* cubic HgBa (Pm$\bar{3}$m): r2SCAN with the coupling to phonons Sommerfeld constant γ from r2SCAN 4.76 mJ/(mol K²)